Calculated properties

The band of the Si-O stretch of OH bonded to Hf and Si (one mode per cell) at the reacting site after the step O-HfBr3* + H2S → O-HfBr2(SH)* + HBr (earlier: HfBr4 binds at O-H and loses Br as HBr) on hydroxylated (101) face of α-cristobalite SiO2 with 4.9 OH nm⁻² present as single silanols (1.6 nm² surface cell) was studied in PBEsol (remark: not checked against measurements; the product may have lower forms; rough, from few k-points), where its absolute IR intensity A per cell (E ∥ surface, both directions summed) equals 260 km/mol.